Task: estimate the r2SCAN on HSE06 geometries result for a nitrogen atom occupying an oxygen lattice site adjacent to a nitrogen atom occupying an oxygen lattice site in rutile SnO2 (charge +2, spin 1, about C1 symmetry, nucleus: Sn with 5 O at 2.01 to 2.06 Å and 1 N at 2.34 Å, 2.34 Å from the atom with the most spin) (remark: the isotropic part lacks core polarization).
Answer: isotropic ¹¹⁹Sn hyperfine coupling a -289 MHz and axial ¹¹⁹Sn hyperfine coupling b (A∥ = a + 2b) -20.6 MHz